{"formula": "In3Se2", "sg": "R-3m", "case": "(01-15) face", "xc": "r2SCAN+rVV10", "surface energy [J/m²]": 0.39}
{"formula": "Cu2MgY2", "sg": "P4/mbm", "case": "(110) face", "xc": "r2SCAN meta-GGA", "surface energy [J/m²]": 1.17}
{"formula": "MoTaRbSeS3", "sg": "Pmm2", "xc": "r2SCAN+rVV10", "energy of formation [eV per atom]": -1.21}
{"formula": "Pd3B2", "sg": "R-3c", "case": "(01-12) surface", "xc": "r2SCAN meta-GGA", "work function [eV]": 4.72}
{"formula": "SnNaP", "sg": "Pnma", "xc": "r2SCAN+rVV10", "volume [Å³ per atom]": 24.8}
{"formula": "Hf2Mg2C", "sg": "P-3m1", "xc": "r2SCAN meta-GGA", "density [g/cm³]": 7.26, "energy above competing phases [meV/atom]": 12, "cohesive energy [eV/atom]": 5.24, "states at Fermi level [per eV per atom]": 0.42}
{"formula": "ZnMn2B2", "sg": "Cmmm", "xc": "r2SCAN meta-GGA", "density [g/cm³]": 6.59, "energy above competing phases [meV/atom]": 107, "cohesive energy [eV/atom]": 4.33, "states at Fermi level [per eV per atom]": 0.27}
{"formula": "Sn4HgSe4", "sg": "C2/m", "xc": "r2SCAN+rVV10", "volume [Å³ per atom]": 28.7}